First-principles data

1. V3PN in Cmcm, element: V: r2SCAN, harmonic RMS displacement of V along one axis at 298 K (r2SCAN) 0.066 Å